Calculated properties

Within HISS, an In dangling bond with two As and one O back bonds near the interface between HfO2 and In-terminated InAs(001) (0.3 Å into the InAs from interface 1, the upper cation-terminated (001) face of InAs against HfO2, total charge 0, reaction: In• + H2 → In-H + H) (remark: one path at one site in one model; the released atom ends up bonded, not free; not checked against measurements) is found to have an energy barrier from the initial state to the transition state of 1.48 eV, a reverse barrier of 0.36 eV and a total-energy change from initial to final state of 1.12 eV. Within HSE06, V_O near the a-Al2O3/a-In3GaZn2O8 interface (1.3 Å into the amorphous In3GaZn2O8 from interface 1, total charge 0, reaction: the O vacancy + H2 → 2 H on its cations) (remark: one path at one site in one model; an end point may not be fully relaxed; not checked against measurements) is found to have an energy barrier from the initial state to the transition state of 0.62 eV, a reverse barrier of 1.42 eV and a total-energy change from initial to final state of -0.80 eV. V_O near the a-HfO2/a-SiO2 interface (2.7 Å into the amorphous HfO2 from interface 1, total charge 0, reaction: the O vacancy + H2 → 2 H on its cations) was studied in r2SCAN (remark: one path at one site in one model; not checked against measurements), where its energy barrier from the initial state to the transition state equals 0.12 eV, its reverse barrier equals 2.63 eV and its total-energy change from initial to final state equals -2.51 eV. Within r2SCAN+rVV10, a Si dangling bond (backed by three Si, a model of the Pb1 centre) near the interface of (001) silicon with a SiO2 overlayer (0.6 Å into the Si from interface 2, total charge 0, reaction: Si-H + NH3 → Si-NH2 + H2) (remark: one path at one site in one model; an end point may not be fully relaxed; more than one step, with one saddle converged; the path dips below its start; not checked against measurements) is found to have an energy barrier from the initial state to the transition state of 0.83 eV. Within r2SCAN+rVV10, an N DB with two Si back bonds near the Si3N4/Al0.25Ga0.75N interfaces on the polar faces (1.8 Å into the amorphous Si3N4 from interface 2, the N face, (000-1), of Al0.25Ga0.75N against Si3N4, total charge 0, reaction: among the atoms of N• + H2, a step that breaks N-H and N-H and forms N-Si, N-H and Si-H) (remark: one path at one site in one model; a more direct path may be much lower; not checked against measurements) is found to have an energy barrier from the initial state to the transition state of 2.12 eV. Within r2SCAN+rVV10, a regular C-C bond near the interface of SiO2 on the polar faces of 4H-SiC (model 4) (1.1 Å into the 4H-SiC from interface 1, the Si face, (0001), of 4H-SiC against SiO2, total charge 0, reaction: C-C + H2 → C-H + H-C) (remark: one path at one site in one model; not checked against measurements) is found to have an energy barrier from the initial state to the transition state of 3.31 eV, a reverse barrier of 3.49 eV and a total-energy change from initial to final state of -0.18 eV. Within HSE06, V_O near the a-HfO2/a-Al2O3 interface (5.0 Å into the amorphous Al2O3 from interface 1, total charge 0, reaction: the O vacancy + H2 → 2 H on its cations) (remark: one path at one site in one model; may include a change elsewhere in the stack; not checked against measurements) is found to have an energy barrier from the initial state to the transition state of 0.40 eV, a reverse barrier of 3.49 eV and a total-energy change from initial to final state of -3.09 eV. A Si dangling bond (backed by two Si and one Ge, a centre of the Pb family) near the interface of SiO2 on Si0.75Ge0.25(001) pseudomorphic to Si (0.9 Å into the Si0.75Ge0.25 from interface 1, total charge 0, reaction: Si-H + HF → Si-F + H2) was studied in HSE06 (remark: one path at one site in one model; not checked against measurements), where its energy barrier from the initial state to the transition state equals 1.61 eV.